Simulation summary

Q: What does GGA-PBEsol give for BiSbGe2O7 in C2 (remark: doubtful: the cell and its end members may not have kept one structure)?
A: The E_mix (ref. Bi2Ge2O7 and Sb2Ge2O7, both C2/m) is -2.248 meV/atom.